Relaxed structures from a DFT study of interstitial Na at the Frank partial of interstitial type in Si (Fd-3m)

They can include metastable forms and reference structures, such as a clean host or a free molecule. Learned potentials proposed many of the starting structures, and made any amorphous part.

The defect in the dipole's cell (NaSi624, charge -1), relaxed in r2SCAN:
625
Lattice="20.0514 -20.3168 -0.0005 20.2121 20.3168 -0.0013 0 0 15.3992" pbc="T T T"
Si 25.349 -12.395 0.02
Si 18.631 -9.756 0.018
Si 14.098 -9.145 0.003
Si 20.882 -9.014 0.039
Si 14.128 -6.755 0.042
Si 25.55 6.78 0.044
Si 18.806 9.02 0.038
Si 25.593 9.17 0.004
Si 21.056 9.766 0.017
Si 14.342 12.398 0.02
Si 25.364 -10.052 0.058
Si 27.65 -9.524 0.102
Si 27.648 -7.142 0.119
Si 20.907 -6.663 0.078
Si 29.916 -6.567 0.132
Si 23.187 -5.98 0.099
Si 16.359 -5.889 0.066
Si 23.226 -3.606 0.139
Si 16.377 -3.511 0.117
Si 11.805 -2.801 0.119
Si 18.651 -2.737 0.127
Si 21.019 2.743 0.128
Si 23.289 3.525 0.12
Si 16.447 3.609 0.139
Si 23.322 5.904 0.066
Si 16.494 5.984 0.099
Si 9.773 6.563 0.131
Si 18.774 6.67 0.078
Si 12.037 7.145 0.118
Si 12.037 9.526 0.102
Si 14.323 10.056 0.058
Si 29.937 -4.173 0.183
Si 25.512 -2.903 0.169
Si 18.701 -0.367 0.191
Si 20.971 0.372 0.192
Si 14.162 2.901 0.166
Si 27.776 2.915 0.231
Si 9.754 4.167 0.176
Si 25.492 -0.486 0.28
Si 14.175 0.482 0.279
Si 11.918 -0.289 0.422
Si 27.741 0.289 0.45
Si 8.308 -1.342 1.474
Si 31.387 1.34 1.451
Si 6.021 -1.14 1.599
Si 33.674 1.144 1.598
Si 35.854 -1.949 1.738
Si 33.744 -1.117 1.663
Si 5.96 1.122 1.657
Si 3.85 1.952 1.739
Si 37.831 1.982 1.742
Si 22.099 18.344 1.732
Si 19.762 -19.149 1.755
Si 17.551 -15.992 1.838
Si 6.407 -4.776 1.841
Si 8.521 -3.637 1.841
Si 31.168 3.639 1.845
Si 33.281 4.788 1.841
Si 22.146 16.002 1.835
Si 19.952 19.156 1.751
Si 24.113 -16.064 1.869
Si 19.747 -15.202 1.855
Si 26.435 -13.253 1.945
Si 13.051 -13.199 1.869
Si 19.739 -12.871 1.898
Si 15.237 -12.223 1.889
Si 21.976 -12.146 1.92
Si 15.251 -9.863 1.925
Si 10.798 -9.56 1.892
Si 17.482 -9.015 1.946
Si 10.869 -7.189 1.887
Si 33.335 -4.737 1.899
Si 35.631 -4.249 1.867
Si 6.358 4.738 1.898
Si 28.821 7.215 1.89
Si 22.206 9.027 1.946
Si 28.896 9.586 1.891
Si 24.436 9.88 1.926
Si 17.716 12.152 1.919
Si 24.452 12.239 1.887
Si 19.952 12.88 1.897
Si 26.638 13.213 1.865
Si 13.254 13.255 1.945
Si 19.95 15.211 1.854
Si 28.735 -10.441 2.031
Si 21.997 -9.811 1.961
Si 24.274 -9.187 1.985
Si 31.001 -7.496 2.042
Si 24.297 -6.824 2.021
Si 17.505 -6.653 1.987
Si 26.579 -6.208 2.047
Si 12.975 -6.012 1.971
Si 19.767 -5.885 2.007
Si 12.973 -3.582 2.034
Si 19.8 -3.522 2.048
Si 15.226 -2.725 2.049
Si 19.872 3.529 2.049
Si 19.914 5.893 2.006
Si 26.701 6.063 1.983
Si 13.105 6.212 2.046
Si 22.176 6.664 1.988
Si 15.386 6.83 2.02
Si 8.688 7.497 2.041
Si 15.413 9.192 1.985
Si 17.69 9.817 1.96
Si 10.952 10.442 2.031
Si 26.615 -3.802 2.083
Si 28.894 -3.156 2.136
Si 22.086 -2.796 2.067
Si 22.108 -0.421 2.123
Si 17.565 0.426 2.124
Si 24.419 2.732 2.061
Si 17.588 2.802 2.067
Si 10.789 3.159 2.135
Si 26.638 3.646 2.129
Si 13.066 3.806 2.082
Si 15.303 -0.332 2.176
Si 24.37 0.337 2.18
Si 28.807 -0.718 2.432
Si 10.881 0.723 2.421
Si 8.835 -0.071 3.336
Si 30.86 0.081 3.325
Si 5.048 -1.934 3.546
Si 34.648 1.943 3.545
Si 32.53 -1.588 3.575
Si 2.893 -1.164 3.648
Si 36.805 1.171 3.644
Si 7.162 1.594 3.575
Si 20.771 -18.344 3.683
Si 36.85 -1.143 3.663
Si 2.856 1.15 3.666
Si 18.936 18.353 3.679
Si 20.824 -16.001 3.775
Si 23.042 -15.264 3.797
Si 16.448 -15.224 3.767
Si 23.068 -12.95 3.842
Si 16.406 -12.901 3.809
Si 18.623 -12.098 3.827
Si 11.943 -10.222 3.816
Si 9.719 -6.538 3.802
Si 5.202 -4.224 3.757
Si 9.746 -4.152 3.789
Si 32.246 -3.875 3.817
Si 7.443 3.88 3.819
Si 29.939 4.166 3.79
Si 34.488 4.234 3.756
Si 29.973 6.553 3.8
Si 32.093 7.732 3.796
Si 27.749 10.242 3.817
Si 21.066 12.109 3.825
Si 27.809 12.604 3.796
Si 23.282 12.914 3.807
Si 16.622 12.957 3.84
Si 23.243 15.236 3.765
Si 16.652 15.271 3.796
Si 18.869 16.01 3.773
Si 25.349 -12.394 3.87
Si 25.365 -10.051 3.908
Si 18.63 -9.757 3.868
Si 14.096 -9.149 3.853
Si 20.882 -9.013 3.889
Si 14.127 -6.758 3.892
Si 20.909 -6.662 3.928
Si 23.189 -5.978 3.948
Si 16.358 -5.89 3.916
Si 23.322 5.904 3.918
Si 16.493 5.984 3.948
Si 18.772 6.67 3.927
Si 25.549 6.79 3.904
Si 18.805 9.021 3.888
Si 25.591 9.178 3.858
Si 21.055 9.767 3.867
Si 14.323 10.056 3.908
Si 14.341 12.399 3.87
Si 27.65 -9.522 3.952
Si 27.649 -7.141 3.968
Si 29.914 -6.559 3.98
Si 29.933 -4.162 4.025
Si 23.231 -3.603 3.988
Si 16.377 -3.512 3.967
Si 25.517 -2.896 4.016
Si 11.804 -2.802 3.968
Si 18.651 -2.737 3.977
Si 18.701 -0.367 4.041
Si 20.973 0.372 4.042
Si 21.015 2.744 3.981
Si 27.882 2.813 3.987
Si 14.16 2.901 4.016
Si 23.284 3.524 3.979
Si 16.444 3.609 3.988
Si 9.755 4.167 4.026
Si 9.773 6.563 3.981
Si 12.038 7.145 3.968
Si 12.038 9.526 3.952
Si 25.504 -0.478 4.13
Si 14.173 0.482 4.128
Si 11.916 -0.289 4.272
Si 27.759 0.298 4.274
Si 8.31 -1.341 5.325
Si 31.386 1.353 5.318
Si 6.023 -1.14 5.448
Si 33.673 1.148 5.448
Si 33.734 -1.114 5.504
Si 5.965 1.122 5.506
Si 19.749 -19.148 5.598
Si 35.844 -1.946 5.585
Si 3.857 1.953 5.588
Si 37.812 1.981 5.579
Si 22.097 18.345 5.581
Si 19.95 19.157 5.598
Si 24.115 -16.063 5.719
Si 17.546 -15.993 5.686
Si 19.743 -15.203 5.704
Si 13.051 -13.2 5.718
Si 19.737 -12.871 5.747
Si 15.236 -12.224 5.738
Si 10.798 -9.563 5.741
Si 10.869 -7.191 5.737
Si 6.407 -4.776 5.691
Si 33.333 -4.732 5.744
Si 35.629 -4.246 5.717
Si 8.522 -3.637 5.692
Si 31.164 3.648 5.692
Si 6.359 4.739 5.747
Si 33.28 4.788 5.688
Si 28.821 7.208 5.734
Si 28.896 9.58 5.739
Si 24.45 12.244 5.737
Si 19.951 12.88 5.746
Si 26.638 13.213 5.716
Si 19.948 15.212 5.703
Si 22.144 16.003 5.684
Si 26.436 -13.252 5.794
Si 21.975 -12.147 5.769
Si 15.25 -9.864 5.775
Si 21.997 -9.811 5.81
Si 24.274 -9.186 5.834
Si 17.482 -9.015 5.796
Si 17.505 -6.653 5.836
Si 12.974 -6.013 5.82
Si 26.714 6.032 5.82
Si 22.174 6.666 5.837
Si 22.204 9.028 5.795
Si 15.413 9.193 5.835
Si 17.689 9.819 5.81
Si 24.433 9.887 5.776
Si 17.715 12.154 5.768
Si 13.253 13.259 5.793
Si 28.736 -10.44 5.88
Si 31 -7.494 5.888
Si 24.298 -6.823 5.87
Si 26.579 -6.207 5.896
Si 19.768 -5.885 5.856
Si 26.616 -3.8 5.93
Si 12.973 -3.583 5.884
Si 19.802 -3.521 5.897
Si 22.088 -2.795 5.915
Si 15.225 -2.725 5.898
Si 24.451 2.733 5.899
Si 17.583 2.801 5.916
Si 19.866 3.529 5.898
Si 26.702 3.599 5.888
Si 13.066 3.806 5.932
Si 19.912 5.893 5.855
Si 13.105 6.212 5.896
Si 15.386 6.83 5.87
Si 8.689 7.498 5.891
Si 10.952 10.444 5.88
Si 28.894 -3.152 5.983
Si 22.112 -0.42 5.972
Si 15.301 -0.333 6.026
Si 24.375 0.34 6.026
Si 17.563 0.426 5.972
Si 10.789 3.159 5.985
Si 28.806 -0.713 6.269
Si 10.881 0.723 6.271
Si 8.835 -0.071 7.188
Si 30.857 0.079 7.179
Si 5.048 -1.934 7.395
Si 32.53 -1.587 7.423
Si 7.162 1.594 7.427
Si 34.652 1.944 7.393
Si 20.77 -18.344 7.523
Si 2.894 -1.164 7.495
Si 36.847 -1.143 7.508
Si 2.855 1.15 7.51
Si 36.808 1.172 7.493
Si 18.934 18.353 7.526
Si 20.825 -16.001 7.622
Si 23.042 -15.264 7.646
Si 16.446 -15.224 7.616
Si 5.201 -4.224 7.606
Si 9.746 -4.152 7.639
Si 29.937 4.169 7.639
Si 34.486 4.234 7.604
Si 29.971 6.555 7.649
Si 32.093 7.731 7.645
Si 27.809 12.601 7.645
Si 23.243 15.237 7.615
Si 16.651 15.272 7.644
Si 18.869 16.01 7.623
Si 23.069 -12.95 7.69
Si 16.406 -12.9 7.658
Si 25.349 -12.394 7.719
Si 18.623 -12.098 7.676
Si 11.943 -10.223 7.667
Si 18.63 -9.757 7.717
Si 14.096 -9.15 7.703
Si 20.881 -9.013 7.738
Si 14.127 -6.758 7.742
Si 9.719 -6.538 7.652
Si 32.247 -3.874 7.666
Si 7.443 3.881 7.669
Si 25.551 6.785 7.732
Si 18.805 9.021 7.737
Si 25.592 9.174 7.699
Si 21.055 9.767 7.717
Si 27.751 10.238 7.666
Si 21.066 12.109 7.675
Si 14.341 12.401 7.718
Si 23.281 12.915 7.658
Si 16.621 12.958 7.689
Si 25.365 -10.052 7.757
Si 27.65 -9.522 7.801
Si 27.649 -7.141 7.816
Si 20.909 -6.662 7.777
Si 29.914 -6.561 7.828
Si 23.189 -5.978 7.798
Si 16.358 -5.891 7.765
Si 23.231 -3.603 7.837
Si 16.376 -3.512 7.816
Si 11.804 -2.802 7.818
Si 18.65 -2.738 7.825
Si 21.016 2.743 7.823
Si 27.881 2.812 7.809
Si 23.286 3.523 7.807
Si 16.444 3.608 7.839
Si 23.323 5.903 7.763
Si 16.493 5.983 7.798
Si 9.773 6.563 7.831
Si 18.772 6.67 7.777
Si 12.038 7.146 7.818
Si 12.037 9.527 7.801
Si 14.323 10.058 7.757
Si 29.935 -4.165 7.868
Si 25.518 -2.896 7.864
Si 18.698 -0.367 7.889
Si 20.968 0.372 7.885
Si 14.16 2.901 7.867
Si 9.755 4.167 7.876
Si 25.508 -0.478 7.976
Si 14.174 0.482 7.979
Si 11.916 -0.29 8.122
Si 27.766 0.299 8.118
Si 8.308 -1.342 9.175
Si 31.39 1.352 9.165
Si 6.021 -1.14 9.299
Si 33.677 1.145 9.293
Si 19.763 -19.148 9.442
Si 35.849 -1.947 9.434
Si 33.739 -1.117 9.35
Si 5.96 1.122 9.356
Si 3.85 1.953 9.438
Si 37.832 1.983 9.418
Si 22.099 18.345 9.429
Si 19.953 19.156 9.444
Si 17.551 -15.992 9.531
Si 6.406 -4.776 9.54
Si 8.521 -3.637 9.541
Si 31.162 3.646 9.539
Si 33.278 4.789 9.537
Si 22.145 16.002 9.534
Si 24.113 -16.063 9.568
Si 19.747 -15.202 9.552
Si 26.436 -13.253 9.644
Si 13.051 -13.199 9.568
Si 19.739 -12.87 9.596
Si 15.237 -12.223 9.587
Si 21.976 -12.146 9.618
Si 15.25 -9.864 9.624
Si 10.798 -9.562 9.591
Si 17.481 -9.016 9.645
Si 10.869 -7.19 9.587
Si 33.334 -4.733 9.593
Si 35.631 -4.248 9.567
Si 6.358 4.738 9.597
Si 28.822 7.209 9.584
Si 22.206 9.027 9.644
Si 28.897 9.581 9.591
Si 24.436 9.88 9.622
Si 17.716 12.152 9.616
Si 24.452 12.239 9.586
Si 19.952 12.88 9.596
Si 26.638 13.213 9.565
Si 13.253 13.258 9.643
Si 19.949 15.212 9.551
Si 28.736 -10.441 9.73
Si 21.997 -9.811 9.66
Si 24.275 -9.187 9.684
Si 31.001 -7.495 9.737
Si 24.298 -6.824 9.719
Si 17.504 -6.653 9.686
Si 26.58 -6.207 9.744
Si 12.975 -6.012 9.67
Si 19.766 -5.886 9.705
Si 12.973 -3.582 9.734
Si 19.799 -3.523 9.746
Si 15.226 -2.725 9.748
Si 24.424 2.731 9.738
Si 19.872 3.529 9.746
Si 26.651 3.634 9.664
Si 19.914 5.892 9.704
Si 26.703 6.055 9.66
Si 13.105 6.212 9.746
Si 22.176 6.664 9.684
Si 15.386 6.829 9.72
Si 8.688 7.497 9.741
Si 15.413 9.192 9.683
Si 17.69 9.817 9.659
Si 10.952 10.443 9.729
Si 26.617 -3.8 9.777
Si 28.901 -3.161 9.827
Si 22.084 -2.798 9.763
Si 22.1 -0.423 9.817
Si 17.565 0.426 9.822
Si 17.588 2.801 9.765
Si 10.789 3.159 9.835
Si 13.066 3.806 9.782
Si 15.303 -0.332 9.876
Si 24.358 0.336 9.862
Si 28.826 -0.723 10.108
Si 10.88 0.723 10.121
Si 8.834 -0.07 11.037
Si 30.879 0.086 11.035
Si 5.046 -1.934 11.245
Si 34.688 1.951 11.218
Si 32.544 -1.59 11.273
Si 2.891 -1.164 11.346
Si 36.836 1.172 11.331
Si 7.16 1.594 11.276
Si 20.767 -18.345 11.377
Si 36.857 -1.144 11.354
Si 2.852 1.151 11.362
Si 34.5 4.236 11.444
Si 18.942 18.351 11.374
Si 20.824 -16.001 11.473
Si 23.042 -15.264 11.496
Si 16.457 -15.222 11.464
Si 23.068 -12.95 11.541
Si 16.409 -12.898 11.506
Si 18.626 -12.098 11.525
Si 11.944 -10.22 11.516
Si 9.719 -6.537 11.501
Si 5.201 -4.224 11.456
Si 9.746 -4.151 11.489
Si 32.252 -3.876 11.518
Si 7.442 3.88 11.519
Si 29.928 4.166 11.484
Si 29.971 6.555 11.503
Si 32.092 7.735 11.494
Si 27.748 10.242 11.514
Si 21.066 12.108 11.524
Si 27.809 12.604 11.494
Si 23.282 12.912 11.507
Si 16.623 12.953 11.538
Si 23.243 15.235 11.465
Si 16.655 15.266 11.491
Si 18.872 16.008 11.472
Si 25.349 -12.395 11.569
Si 25.364 -10.052 11.607
Si 18.63 -9.757 11.567
Si 14.096 -9.147 11.552
Si 20.88 -9.016 11.588
Si 14.128 -6.756 11.592
Si 20.905 -6.666 11.627
Si 23.183 -5.986 11.647
Si 16.359 -5.89 11.615
Si 27.78 2.861 11.58
Si 23.322 5.903 11.614
Si 16.494 5.984 11.648
Si 18.774 6.67 11.627
Si 25.55 6.782 11.587
Si 18.806 9.02 11.587
Si 25.593 9.172 11.55
Si 21.056 9.766 11.566
Si 14.323 10.055 11.606
Si 14.342 12.398 11.567
Si 27.65 -9.523 11.651
Si 27.648 -7.142 11.666
Si 29.915 -6.566 11.678
Si 29.939 -4.17 11.715
Si 23.22 -3.614 11.686
Si 16.377 -3.511 11.666
Si 25.504 -2.916 11.711
Si 11.805 -2.801 11.668
Si 18.651 -2.737 11.676
Si 18.701 -0.367 11.74
Si 20.972 0.372 11.739
Si 21.019 2.743 11.675
Si 14.162 2.901 11.716
Si 23.289 3.524 11.663
Si 16.447 3.609 11.688
Si 9.754 4.167 11.726
Si 9.773 6.563 11.681
Si 12.037 7.145 11.668
Si 12.037 9.526 11.651
Si 25.452 -0.505 11.819
Si 14.174 0.482 11.828
Si 27.698 0.228 11.916
Si 11.917 -0.289 11.972
Si 8.308 -1.341 13.024
Si 31.581 1.343 13.005
Si 6.021 -1.14 13.148
Si 33.768 -1.143 13.197
Si 5.96 1.122 13.206
Si 33.829 1.119 13.155
Si 19.755 -19.148 13.298
Si 35.876 -1.965 13.283
Si 3.85 1.953 13.288
Si 37.821 1.982 13.279
Si 22.097 18.345 13.281
Si 19.95 19.156 13.297
Si 24.113 -16.063 13.418
Si 17.55 -15.992 13.385
Si 19.746 -15.203 13.403
Si 13.058 -13.18 13.416
Si 19.738 -12.872 13.447
Si 15.245 -12.217 13.437
Si 10.798 -9.559 13.44
Si 10.869 -7.189 13.436
Si 6.407 -4.776 13.39
Si 33.34 -4.74 13.442
Si 35.639 -4.261 13.417
Si 8.521 -3.637 13.391
Si 31.227 3.677 13.38
Si 6.358 4.738 13.447
Si 33.324 4.812 13.387
Si 28.816 7.216 13.431
Si 28.896 9.586 13.438
Si 24.452 12.238 13.436
Si 19.952 12.879 13.446
Si 26.638 13.213 13.415
Si 19.949 15.211 13.402
Si 22.146 16.002 13.384
Si 26.435 -13.253 13.494
Si 21.975 -12.148 13.469
Si 15.253 -9.858 13.474
Si 21.995 -9.813 13.51
Si 24.273 -9.19 13.534
Si 17.484 -9.013 13.495
Si 17.506 -6.651 13.536
Si 12.975 -6.011 13.52
Si 26.704 6.049 13.517
Si 22.176 6.664 13.536
Si 22.206 9.027 13.495
Si 15.413 9.192 13.534
Si 17.69 9.817 13.509
Si 24.437 9.879 13.474
Si 17.716 12.153 13.467
Si 13.256 13.252 13.492
Si 28.736 -10.441 13.58
Si 31.002 -7.495 13.589
Si 24.293 -6.828 13.57
Si 26.575 -6.216 13.595
Si 19.767 -5.885 13.556
Si 26.601 -3.811 13.632
Si 12.974 -3.581 13.583
Si 19.8 -3.522 13.597
Si 22.085 -2.798 13.615
Si 15.226 -2.724 13.598
Si 24.428 2.732 13.598
Si 17.589 2.801 13.616
Si 19.873 3.529 13.597
Si 26.657 3.629 13.584
Si 13.067 3.806 13.631
Si 19.914 5.892 13.555
Si 13.106 6.212 13.596
Si 15.387 6.829 13.57
Si 8.688 7.497 13.591
Si 10.952 10.443 13.58
Si 28.889 -3.202 13.683
Si 22.105 -0.422 13.673
Si 15.303 -0.332 13.726
Si 24.366 0.338 13.729
Si 17.565 0.426 13.673
Na 29.121 1.929 13.66
Si 10.789 3.159 13.685
Si 28.791 -0.786 13.996
Si 10.88 0.723 13.971
Si 30.907 0.039 14.846
Si 8.834 -0.07 14.886
Si 5.046 -1.934 15.095
Si 32.573 -1.612 15.121
Si 7.16 1.594 15.126
Si 34.693 1.952 15.125
Si 20.766 -18.345 15.229
Si 2.892 -1.164 15.196
Si 36.854 -1.146 15.213
Si 2.852 1.151 15.213
Si 36.839 1.169 15.206
Si 18.94 18.351 15.229
Si 20.824 -16.002 15.324
Si 23.042 -15.265 15.346
Si 16.457 -15.22 15.318
Si 5.201 -4.224 15.306
Si 9.746 -4.152 15.339
Si 34.5 4.239 15.313
Si 29.975 6.583 15.346
Si 32.1 7.743 15.346
Si 27.809 12.603 15.344
Si 23.243 15.235 15.315
Si 16.656 15.266 15.348
Si 18.872 16.008 15.323
Si 23.068 -12.951 15.391
Si 16.409 -12.897 15.36
Si 18.626 -12.097 15.376
Si 11.945 -10.214 15.366
Si 9.719 -6.537 15.351
Si 32.252 -3.891 15.364
Si 7.442 3.88 15.369
Si 29.945 4.208 15.359
Si 27.749 10.24 15.365
Si 21.066 12.108 15.375
Si 23.282 12.912 15.357
Si 16.623 12.953 15.391
